Calculated properties

Within GGA-PBEsol, Au$_{\mathrm{Cu}}$ in monoclinic Li$_{2}$CuRhO$_{4}$ (lithium copper rhodium oxide) in P2/m, No. 10 (1 out of 4) is found to have a substitutional energy of 1.5 eV.
Sc$_{\mathrm{Zr}}$ in hexagonal ZrAgCu intermetallic in P$\bar{6}$m2, No. 187 (1 out of 12) was studied in GGA-PBEsol, where its substitutional energy equals 0.0 eV.
Within PET-OMat-S (machine-learned potential), Mo$_{\mathrm{V}}$ in tetragonal MgV$_{2}$Ga$_{4}$ intermetallic in I4/mmm, No. 139 (1 out of 8) is found to have a substitutional energy of 0.3 eV.
Within r²SCAN, Cd substituting for In (next to 2 Ga and 10 In) in In6Ga in C2/m (1 in 24) (remark: doubtful: it includes the strain energy of another functional's geometry) is found to have a substitutional energy of 0.2 eV.
Within r2SCAN+rVV10, Ge substituting for N in SiC2N4 in Pn-3m (1 in 16) is found to have a substitutional energy of 5.3 eV.
Te$_{\mathrm{Sb}}$ (site 4 of 6) in monoclinic In$_{5}$GaSb$_{6}$ (indium gallium antimonide) in Cm, No. 8 (1 out of 18) was studied in r²SCAN (remark: doubtful), where its substitutional energy equals -0.2 eV.
Si$_{\mathrm{Ge}}$ in trigonal Hf$_{3}$GeCN in P$\bar{3}$m1, No. 164 (1 out of 6) was studied in r2SCAN+D3(BJ), where its substitutional energy equals 0.1 eV.
Within TPSS, Se$_{\mathrm{Nb}}$ in fergusonite yttrium niobate in C2/c, No. 15 (1 out of 4) (remark: doubtful: it includes the strain energy of another functional's geometry) is found to have a substitutional energy of 7.7 eV.